| Compound | Space group | System | Functional | Result |
|---|---|---|---|---|
| CoVTi2 | P4/mmm | - | r2SCAN | formation energy per atom -0.20 eV per atom |
| Ga2Zn2Ir3 | R-3m | - | r2SCAN | reflectivity at 450 nm 54 %; reflectivity at 550 nm 64 %; reflectivity at 633 nm 63 %; reflectivity at 650 nm 64 % |
| TlAt5 | Cm | - | r2SCAN+rVV10 | volume 47.5 Å^3/atom |
| CeCo9Ge4 | I4/mcm | - | r2SCAN | D(EF) 0.68 per eV per atom |
| InMnYTe3 | P2_1/m | - | r2SCAN+rVV10 shifted to the HSE06 gap | n∞ 3.00; ε∞ 9.01; n(589 nm) 3.73; long-wavelength Δn 0.053; birefringence Δn at 589 nm 0.099; photon energy hν at the 1 per micron onset of direct absorption 1.85 eV |
| AuMgRbSe2 | Cmme | - | r2SCAN+rVV10 | mean Rb Bader volume 28.7 Å3; mean Mg Bader volume 6.4 Å3; mean Au Bader volume 28.2 Å3; mean Se Bader volume 37.4 Å3 |
| Sr2Ag4Sn3Bi | P-4m2 | - | r2SCAN | reflectivity at 450 nm 47 %; reflectivity at 550 nm 35 %; reflectivity at 633 nm 53 %; reflectivity at 650 nm 55 % |
| NiCo7Fe2 | C2/m | - | r2SCAN | resistivity × MFP, worst axis 11.4 ×10⁻¹⁶ Ω m²; spin polarisation of the current 73 % |
| NpMg3Cs2F12 | R-3m | - | r2SCAN shifted to the HSE06 gap | ordinary refractive index at 589 nm 1.46; refractive index n in the crystallographic c direction at λ = 589 nm 1.45 |
| Mo13Ta3 | Amm2 | - | r2SCAN | elastic shear modulus 117 GPa; Young modulus 306 GPa; transverse contraction ratio 0.30; ρ 11.6 g cm⁻³; incompressibility K 261 GPa; elastic anisotropy index Aᵁ 0.29 |
| TiNb3(PO4)6 | P1 | - | r2SCAN+U | mean Ti Bader volume 8.0 Å3; mean Nb Bader volume 8.8 Å3; mean P Bader volume 2.8 Å3; mean O Bader volume 16.5 Å3 |
| VPb3Br2Cl6 | C2/m | - | r2SCAN+U+rVV10 shifted to the HSE06 gap | calculated absorption edge offset above Eg 0.72 eV; photon energy hν at the 10 per micron onset of direct absorption 4.54 eV; absorption coefficient at 589 nm from direct transitions 0.00 per μm; ideal solar conversion efficiency of a 0.5 micron thick PV cell without phonon-assisted absorption 2.8 % |
| Ca3Te2Se | Immm | - | r2SCAN+rVV10 | single-crystal elastic constant C44 22.9 GPa; single-crystal elastic constant C55 43.6 GPa; single-crystal elastic constant C66 23.3 GPa |
| ScY2Se4 | Imma | - | r2SCAN+rVV10 | unscreened Drude ħω_p 3.43 eV; lowest bare plasma energy over all polarisations 3.15 eV; lowest bulk plasmon energy 1.32 eV; width Δ(ħω) of the transparency band above the plasmon 0.14 eV; αs (opaque sample) 68 %; visible light transmittance of a 10 nm film 82 % |
| GdCoB4 | Pbam | 155Gd Mössbauer spectrum | r2SCAN | isomer shift δ at the Gd site referred to a source embedded in SmPd3 0.49 mm/s; quadrupolar coupling constant at the Gd nucleus -1.14 mm/s; principal component of the electric field gradient at the gadolinium site -2.59 ×10²¹ V/m²; (Vxx − Vyy)/Vzz at the Gd site 0.05 |
| C10H26Cl2N6NiO8 | P-1 | - | r2SCAN+rVV10 shifted to the HSE06 gap | photon energy hν at the 1 per micron onset of direct absorption 4.94 eV; calculated absorption edge offset above Eg 0.40 eV; photon energy hν at the 10 per micron onset of direct absorption 5.13 eV; absorption coefficient at 589 nm from direct transitions 0.00 per μm; ideal solar conversion efficiency of a 0.5 micron thick PV cell without phonon-assisted absorption 0.0 % |